Calculated properties

| Crystal | Symmetry | Functional | Remark | Excess enthalpy over a mechanical mixture of Fd-3m Ge3P4 and Fd-3m Si3P4 [meV/atom] |
|---|---|---|---|---|
| ordered Si2.5Ge0.5P4 | R-3m, no. 166 | optB86b-vdW | doubtful: it includes the strain energy of another functional's geometry | 12.29 |